Computed values

When the gas-phase reaction CH3CH2SH + cyclo[OSiH2OSiH2] → CH3CH2SSiH2OSiH2OH (second reactant: a molecular model of a siloxane ring of two Si; surface modeled: silica) is calculated with transition-state theory with Eckart tunneling on ωB97M-V//ωB97X-D3(BJ) (remark: not checked against measurements), the log₁₀ of the rate coefficient in cm³ molecule⁻¹ s⁻¹ at 100 °C in the high-pressure limit is -26.1, the log₁₀ of the rate coefficient in cm³ molecule⁻¹ s⁻¹ at 200 °C in the high-pressure limit is -23.7, the log₁₀ of the rate coefficient in cm³ molecule⁻¹ s⁻¹ at 300 °C in the high-pressure limit is -22.1 and the log₁₀ of the rate coefficient in cm³ molecule⁻¹ s⁻¹ at 400 °C in the high-pressure limit is -20.9.
We ran ωB97M-V//ωB97X-D3(BJ) on the gas-phase dissociation Ni(CO)(PMe3) → Ni(PMe3) + CO (remark: not checked against measurements; far from the other functionals; a ground state's spin is unsure) and found that its bond dissociation energy at 0 K is 2.01 eV.
When Cl atom loss from gaseous MoCl2Br2 to form MoClBr2 is calculated with B2GP-PLYP-D3(BJ)//ωB97X-D3(BJ) (remark: not checked against measurements), the bond dissociation energy at 0 K is 3.56 eV.
We ran LDA on r²SCAN+rVV10 geometries on the short-circuited TiN(111)/Pca2_1-Hf0.5Zr0.5O2(001)/TiN(111) heterostructure with each electrode terminated by its Ti plane (8 cation planes thick, ordered alloy, rock-salt TiN strained to fit the film, abrupt single-domain model, polarization counted from cubic fluorite, polarized from bottom to top, with one O vacancy between cation planes 6 and 7 from the bottom, on a site that is threefold in the bulk, one per 79 Å², neutral cell) (remark: not checked against measurements; the film became distorted at an interface) and found that its ΔE_vac (ref. O2, 0 K, uncorrected) is 6.58 eV.